DFT results

Task: estimate the r²SCAN result for GdBiCu2O2Se2 (space group P4mm).
Answer: per-atom electron population of the occupied Gd(5d) states 1.3, band center ε_5d − E_VBM of occupied Gd states -4.34 eV, per-atom electron population of the occupied Gd(4f) states 7.1, band center ε_4f − E_VBM of occupied Gd states -4.91 eV, per-atom electron population of the occupied Bi(6s) states 1.8 and band center ε_6s − E_VBM of occupied Bi states -10.02 eV